Within r²SCAN, an O atom (bonded to 1 In and 2 Ga; 3.92 Å from the defect) at an O vacancy (charge +2; the missing O was bonded to 3 Ga; nearest metals Ga at 2.2 Å, Ga at 2.6 Å, Ga at 2.9 Å, Ga at 3.1 Å and Ga at 3.1 Å) in amorphous indium gallium oxide with an atomic In:Ga ratio of 1:5 (remark: such values missed their lab check; a learned potential made the glass) is found to have a C_Q (e²qQ/h) of ¹⁷O of 6.35 MHz and an EFG tensor asymmetry of 0.25.

layered hexagonal (held flat) AlN with Zn on 8.33% of the cation sites and Zr on 8.33% of the cation sites (clamped to the wurtzite phase's (0001) plane at -2% biaxial strain, one quasi-random Al40Zn4Zr4N48 cell) was studied in GGA-PBEsol (remark: not checked against measurements), where its a-axis lattice parameter equals 3.108 Å and its c-axis lattice constant equals 4.666 Å.

Within PBEsol ΔSCF on HSE06 geometries, a Ga atom (bonded to 6 O at 1.88 to 2.11 Å; bonded to the added O; 5.4 Å into the amorphous InGaZnO4 from the interface) at interstitial O (charge -2; 6.4 Å into the amorphous InGaZnO4 from the interface) in a stack of bilayer of a-Al₂O₃ on top of a-InGaZnO₄ (remark: atoms' shifts narrowly missed their lab check; one small model of the interface; includes a wider rearrangement of the stack) is found to have an EB(Ga 2p, with defect) − EB(Ga 2p, same atom without defect) of -0.73 eV, a Ga 2p core-level shift in the initial-state approximation, with respect to the same atom in the absence of the defect of -0.80 eV and a core-hole screening contribution to the Ga 2p shift with respect to the same atom in the absence of the defect of 0.07 eV.

monoclinic Hf₀.₅Zr₀.₅O₂ (P21/c) alloyed with Ba and W at 3.12% and 3.12% of the metal sites, respectively (fully relaxed Hf₁₅Zr₁₅BaWO₆₄ supercell, one special quasi-random structure) was studied in DFT-LDA (remark: not checked against measurements), where its energy above the polar orthorhombic phase (Pca2_1) equals -33.3 meV per formula unit.

Within r2SCAN+rVV10//rev-vdW-DF2, ZrCl₄* + AlH₃* → AlH₃Cl* + ZrCl₃* over Al-terminated ZrAl₃(110) in the D0_23 structure (remark: the same calculation in rev-vdW-DF2 missed its lab check) is found to have an activation barrier with respect to the separately adsorbed reactants of 1.35 eV.

an O vacancy with added N near the interface of amorphous SiO2 on monolayer MoS2 (1.8 Å into the amorphous SiO2 from interface 1) was studied in r2SCAN+rVV10 (remark: one site in one model; includes a wider rearrangement of the stack; not checked against measurements), where its N binding energy vs. the free atom, positive when bound, EF at the 1L-MoS₂ VBM equals 5.02 eV.

The reaction Mg-O + HF → Mg-F + H-O of one molecule with one Mg-O bond in CaMgSi₂O₆ in non-crystalline form (one representative site: d(Mg–O) = 2.14 Å, attacked Mg neighbors 4 O, leaving O neighbors 1 Si + 3 Mg, ∠Mg–O–X = 88°, 116°, 133° from this bond) was studied in r2SCAN+rVV10 (remark: this method missed its lab check on reaction energies; a learned potential made the glass; other bonds change too; the search is unsure in glasses with a metal; the molecule falls apart with no barrier), where its energy change on reaction, starting from the free gas and the gas-free glass (negative when favoured) equals -0.91 eV.

Sn on Hf's site next to interstitial H in monoclinic HfO2 [P21/c] (net spin 1 μB at charge 0 and 0 μB at charge -1, in a metastable form at charge -1) was studied in r2SCAN + one-dimensional multiphonon theory with HSE06 coupling (remark: one charge is never the lowest (negative U); such values missed their lab check badly, and real capture can be far faster), where its electron trapping cross-section at 300 K, direct multiphonon mechanism, trap charge 0 before capture equals 1.3e-14 cm².

Within r2SCAN ΔSCF, a Ga atom (with a share of the trapped electrons; neighbours O at 1.86, 1.90 and 1.94 Å; nearest metal Ga at 2.46 Å; 1.56 Å from the defect) at an O vacancy (charge 0; the missing O was bonded to 3 Ga and 1 Zn; nearest metals Ga at 1.6 Å, Ga at 1.8 Å, Ga at 2.1 Å, Zn at 2.7 Å and Ga at 3.5 Å) in amorphous gallium zinc oxide with an atomic Ga:Zn ratio of 5:1 (remark: not checked against measurements; a learned potential made the glass) is found to have an EB(Ga 2p) − ⟨EB(Ga 2p, defect-free film)⟩ of -0.42 eV.

Within GGA-PBEsol, the band of the antisymmetric N-H stretch of weakly hydrogen-bonded NH2 bonded to Si (5 modes per cell) at the reacting site after the step N-H* + MoF6 → N-MoF5* + HF on β-Si₃N₄(0001) covered with NH₂ (6.0 nm⁻²) and NH (6.0 nm⁻²) (in-plane cell area of 1.5 nm²) (remark: such values missed their lab check in r2SCAN+rVV10; other bonds also changed, which the equation doesn't show; the product may have lower forms) is found to have an intensity-weighted average harmonic wavenumber of 3512 cm-1.

the reaction SiH2I2* → SiH2I* + I* on Ni-terminated δ-Ni2Si(100) (axes b < a < c) precovered with 5.7 I per nm² (in-plane cell area 1.05 nm²) was studied in harmonic transition-state theory on RPBE//rev-vdW-DF2 (remark: an adsorbed state may be short-lived; a lower path, on which other bonds change too, may exist; the reactant is unbound in this method, so this means little), where its decadic logarithm of the forward rate coefficient in s⁻¹ at 200 °C equals 1.2, its decadic logarithm of the forward rate coefficient in s⁻¹ at 300 °C equals 3.2 and its decadic logarithm of the forward rate coefficient in s⁻¹ at 400 °C equals 4.5.

Within rev-vdW-DF2, RuH₂(PF₃)₄ on Ru(0001) with 5.7 preadsorbed NH per nm² (in-plane cell area 1.59 nm²) (remark: this method missed its lab check on clean surfaces; an adsorbed state may be short-lived; only a state on top of the layer, and a chemisorbed one may have been missed; it may split as it lands) is found to have a binding energy to the surface (negative if bound) of -0.66 eV.